tetragonal RuRh2Pt (space group I-4m2, #119), +1.5% strain along [001], no Poisson relaxation by r2SCAN+rVV10 -> average DOS within approximately ±0.2 eV of the Fermi level 1.179 states/eV per atom, mean magnitude of the group velocity on the Fermi surface 4.581 10⁵ m/s, strain energy per atom 4.303 meV per atom, uniaxial tensile stress (negative in compression) 6.746 GPa
monoclinic In3SeS (space group P2/m, #10) by r2SCAN+SOC -> average DOS within approximately ±0.2 eV of the Fermi level 0.192 states/eV per atom
orthorhombic HfNb2TaC4 (space group Pmmm, #47) by r2SCAN+D3(BJ)-ATM -> average DOS within approximately ±0.2 eV of the Fermi level 0.333 states/eV per atom
Ti2NbC (space group C2/m) by HSE06 -> average DOS within approximately ±0.2 eV of the Fermi level 0.630 states/eV per atom, mean magnitude of the group velocity on the Fermi surface 3.824 10⁵ m/s
hexagonal YZr3 (space group P-6m2, #187) by LDA -> average DOS within approximately ±0.2 eV of the Fermi level 1.036 states/eV per atom, mean magnitude of the group velocity on the Fermi surface 2.661 10⁵ m/s
rhombohedral SrCaPt3Zn (space group R3m, #160) by HSE06 -> average DOS within approximately ±0.2 eV of the Fermi level 0.243 states/eV per atom
orthorhombic Sc2AgZn (space group Cmcm, #63) by LDA -> average DOS within approximately ±0.2 eV of the Fermi level 0.693 states/eV per atom
FeB (space group P-6m2) by LDA -> average DOS within approximately ±0.2 eV of the Fermi level 0.429 states/eV per atom, mean magnitude of the group velocity on the Fermi surface 3.698 10⁵ m/s
monoclinic La2Ag2O5 (space group C2/m, #12) by EV93 -> average DOS within approximately ±0.2 eV of the Fermi level 0.278 states/eV per atom
CaAu2Ge2 (space group I4/mmm) by PBEsol -> average DOS within approximately ±0.2 eV of the Fermi level 0.300 states/eV per atom
tetragonal TaPt3Zn2 (space group P4/mmm, #123), same cell size and shape as VPt3Zn2 by LDA -> average DOS within approximately ±0.2 eV of the Fermi level 0.321 states/eV per atom
tetragonal CoPdCu2N (space group P4/mmm, #123), biaxially strained by -3% in the (001) plane by AM05 (remark: doubtful) -> average DOS within approximately ±0.2 eV of the Fermi level 0.678 states/eV per atom, strain energy per atom 22.13 meV per atom
tetragonal MnFeZn4 (space group P4/mmm, #123), +1.6% uniaxial deformation along [100] by PBEsol -> average DOS within approximately ±0.2 eV of the Fermi level 0.492 states/eV per atom, spin polarisation in the vicinity of the Fermi level -23.47 %, highest spin moment of any atom 2.629 Bohr magnetons, strain energy per atom 1.302 meV per atom, uniaxial tensile stress (negative in compression) 1.608 GPa
tetragonal Zr2PdAl2 (space group P4/mbm, #127) by AM05 -> average DOS within approximately ±0.2 eV of the Fermi level 0.458 states/eV per atom
rhombohedral ordered ScTe0.5S0.5 (space group R3m, #160), biaxially strained by +2% in the (11-20) plane by r2SCAN+SOC (remark: doubtful: the average over energy may be far from the value at the Fermi level itself, and can even change the other way) -> average DOS within approximately ±0.2 eV of the Fermi level 0.222 states/eV per atom
orthorhombic IrAl5 (space group Pmmm, #47) by HSE06 -> average DOS within approximately ±0.2 eV of the Fermi level 0.310 states/eV per atom
orthorhombic Y2RuNiZn (space group Imm2, #44), biaxially strained by -2% in the (001) plane by r2SCAN -> average DOS within approximately ±0.2 eV of the Fermi level 0.571 states/eV per atom, strain energy per atom 7.298 meV per atom, average in-plane normal stress (+ tensile, − compressive) -3.265 GPa
NaCl-type zinc monoselenide by r2SCAN+D3(BJ) -> average DOS within approximately ±0.2 eV of the Fermi level 0.264 states/eV per atom, mean magnitude of the group velocity on the Fermi surface 4.315 10⁵ m/s, energy relative to wurtzite 291.5 meV per atom
MgZr3Ti2 (space group P4/mmm) by PBEsol -> average DOS within approximately ±0.2 eV of the Fermi level 1.099 states/eV per atom, G_VRH 40.20 GPa, Hill Young's modulus EH 103.8 GPa, elastic constant C11 151.6 GPa, elastic constant C12 37.85 GPa, elastic constant C13 59.70 GPa
tetragonal BaCrNiAs2 (space group I-4m2, #119), biaxially strained by +3.6% in the (100) plane by r2SCAN (remark: doubtful) -> average DOS within approximately ±0.2 eV of the Fermi level 0.376 states/eV per atom, spin polarisation in the vicinity of the Fermi level 91.58 %, highest spin moment of any atom 2.968 Bohr magnetons, strain energy per atom 22.17 meV per atom, average in-plane normal stress (+ tensile, − compressive) 4.406 GPa
rhombohedral SnCd3SeTe3 (space group R3m, #160) by r2SCAN+SOC -> average DOS within approximately ±0.2 eV of the Fermi level 0.020 states/eV per atom
Ti2CSb (space group R-3m) by r2SCAN -> average DOS within approximately ±0.2 eV of the Fermi level 0.808 states/eV per atom, mean magnitude of the group velocity on the Fermi surface 3.978 10⁵ m/s, ħω_p (directional average) 5.441 eV, Drude ħω_p (ab-plane component) 6.173 eV, ωp ∥ c 3.548 eV, (ρλ)_avg over directions 8.627 10⁻¹⁶ Ω m²
hexagonal Ti2Al (space group P6_3/mmc, #194) by HSE06 -> average DOS within approximately ±0.2 eV of the Fermi level 0.741 states/eV per atom
LaNi2PC (space group Cmcm) by PBEsol -> average DOS within approximately ±0.2 eV of the Fermi level 0.787 states/eV per atom, G_VRH 77.70 GPa, Hill Young's modulus EH 198.4 GPa, Hill-averaged Poisson ratio 0.277, isotropic aggregate VP 5.889 km s⁻¹, transverse wave speed cT in a polycrystalline solid 3.273 km s⁻¹